RPBE run on (110)-oriented BeGeSb2 surface in I-42d finished: RPBE E_ads(H2O, molecular) = -0.69 eV
RPBE run on (111)-oriented Nb3Ni surface in Pm-3n finished: RPBE E_ads(H2O, molecular) = -0.68 eV
RPBE run on (112)-oriented La2In3Bi3 surface in Pmmm finished: RPBE E_ads(H2O, molecular) = -0.50 eV
RPBE run on eta-MgZn2 in P63/mmc, (10-10) surface finished: RPBE E_ads(H2O, molecular) = -0.49 eV
RPBE run on (001)-oriented Fe3Ni12Ge surface in P4/mmm finished: RPBE E_ads(H2O, molecular) = -0.12 eV
RPBE run on (041)-oriented Ta7Mo surface in Cmmm finished: RPBE E_ads(H2O, molecular) = -0.36 eV
RPBE run on (100)-oriented Fe3Co4Al surface in P4/mmm finished: RPBE E_ads(H2O, molecular) = -0.18 eV
RPBE run on (010)-oriented eta2-CuAl surface finished: RPBE E_ads(H2O, molecular) = -0.17 eV